Computed values

Pr3MgAu5 (P63/mcm) by DFT-r2SCAN -> rigidity modulus 19 GPa, Young's modulus (Y) 54 GPa
hexagonal NaPt₂Zn₃ (P6/mmm) by DFT-r2SCAN -> bulk elastic modulus 98 GPa
orthorhombic UCrB₄ (Pbam) by DFT-r2SCAN -> theoretical Eg 0.00 eV
RbAlSe2 (C2/c) by r2SCAN+rVV10 -> theoretical Eg 3.22 eV